Simulation summary

Calculations on a (10-10) slab of wurtzite CdS (7.3-Å-thick slab) with DFT (PBE) yield a surface energy of 0.31 J m-2.
Calculations on D03 Ta3W (space group Fm-3m, #225) with rSCAN yield a mean atomic volume of 17.4 Å³/atom.